{"compound": "PdLa2BaO5", "space_group": "P4/mbm, tetragonal", "method": "r2SCAN", "modulus of rigidity (G) [GPa]": 52, "Young's modulus [GPa]": 137}
{"compound": "Al4C2SeS(1 1 2) surface", "space_group": "I-4, tetragonal", "method": "r2SCAN", "remark": "may be polar", "surface formation energy [J/m²]": 2.0}
{"compound": "InMg2CuSe4", "space_group": "Pmn2_1, orthorhombic", "method": "HSE06", "computed Eg [eV]": 1.9}
{"compound": "CuHgSeI", "space_group": "Pbam", "method": "r2SCAN+rVV10", "volume per atom [Å^3/atom]": 28}
{"compound": "Zr12Tl3Sn", "space_group": "Pmmm", "system": "(111) surface", "method": "r2SCAN", "surface formation energy [J/m²]": 1.7}
{"compound": "InMg2N", "space_group": "P6_3/mmc, hexagonal", "system": "temperature: 300, mass of: In, mass: 24.3", "method": "Boltzmann equation in the hybrid HSE06, with In's mass set to 24.3", "remark": "without scattering by electrons; metallic, and in good metals electrons carry most of the heat; the lattice part leaves out scattering by electrons, so may be too high", "BTE-calculated LTC along the b axis at 300 K using the HSE06 hybrid functional with one element assigned a different mass [W m-1 K-1]": 9.50, "HSE06 phonon thermal conductivity in the c direction at 300 K from the Boltzmann transport equation with the mass of one atomic species changed [W m-1 K-1]": 2.31}
{"compound": "Ti6ON2", "space_group": "Pnnm, orthorhombic", "method": "phonons alone in PBEsol, at 300 K", "electronic mean free path ℓ at T = 300 K [nm]": 6.7}
{"compound": "TaMg2N3", "space_group": "Cmc2_1, orthorhombic", "method": "r2SCAN's bands fitted to HSE06's (with spin-orbit coupling)", "bandgap of the input band structure (HSE06 with SOC) [eV]": 4.12}
{"compound": "kesterite SnZnAg2Te4", "system": "wavelength: 900, thickness: 500, diameter: 5, bias: 0, gap: HSE06, bands: semilocal", "method": "a photodiode's simulation (drift-diffusion, with HSE06's gap and AMSET on r2SCAN's bands)", "photodetector bandwidth [GHz]": 58.62, "QE at 900 nm [%]": 94, "efficiency-bandwidth product [GHz]": 55.33, "photocurrent density at saturation [A/cm²]": 5411.2}
{"compound": "Ni3Co2Th", "space_group": "Cmmm, orthorhombic", "method": "r2SCAN", "density ρ [g/cm3]": 10.47, "formation energy ΔEcp relative to the most competing phases [meV per atom]": 18, "cohesive energy Ec [eV atom⁻¹]": 5.10, "DOS at the Fermi level [per eV per atom]": 0.80}
{"compound": "ScP3O9", "space_group": "Cc", "method": "r2SCAN", "remark": "without LO-TO splitting", "highest phonon wavenumber at q = 0 (without LO–TO splitting) [cm⁻¹]": 1336}
{"compound": "defect chalcopyrite Ga2HgSe4", "space_group": "I-4, tetragonal", "method": "r2SCAN", "E_f [eV atom⁻¹]": -0.6}
{"compound": "Au3LaSi2", "space_group": "Cmcm, orthorhombic", "method": "r2SCAN, from the optical spectrum", "free-carrier plasma frequency ωp [eV]": 4.70}
{"compound": "BeZnTe2", "space_group": "P-4m2, tetragonal", "method": "r2SCAN", "modulus of rigidity (G) [GPa]": 32, "Young's modulus [GPa]": 81}
{"compound": "CuLa4", "space_group": "I4/m, tetragonal", "method": "PBEsol", "E_f [eV atom⁻¹]": 0.0}
{"compound": "Al4GaSb5", "space_group": "Imm2, orthorhombic", "method": "Slack's formula on r2SCAN+rVV10's elastic constants", "Slack-model lattice thermal conductivity κL at 300 K [W m-1 K-1]": 5.52}